Crystal & Space group & Theory & Shear modulus of elasticity [GPa] & Elastic modulus [GPa] \\
\hline
Cu2ZnO4 & #227 & r²SCAN & 70 & 186 \\
delafossite AgAlO2 & R-3m & r²SCAN & 63 & 169 \\
YCo2Cu & #166 & GGA-PBEsol & 50 & 134 \\
GdO2 & C2/m & r²SCAN & 58 & 154 \\
Hg3P2 & #166 & r2SCAN+rVV10 & 5 & 14 \\
CrTc2O2F7 & #15 & r2SCAN+U & 42 & 92 \\
NbMn3Os2 & #12 & r²SCAN & 69 & 183 \\
LaTh2Os2Ga2 & #71 & r²SCAN & 32.4 & 87.9 \\
HfZrFe4 & F-43m & r²SCAN & 90 & 224 \\
MgNi2CoO6 & R3 & r2SCAN+U & 100 & 258 \\
Ba2IrO3N & Immm & r²SCAN & 65 & 166 \\
LuCr4Si2 & #58 & r²SCAN & 84 & 195 \\
Y4Rh7Ge6 & Im-3m & r²SCAN & 84 & 210 \\
HfTi5Cr6Ge6 & #189 & r²SCAN & 88 & 211 \\
VTc2O6 & #136 & r2SCAN+U & 99 & 262 \\
NH4CuF3 & #43 & r2SCAN+U & 19 & 51 \\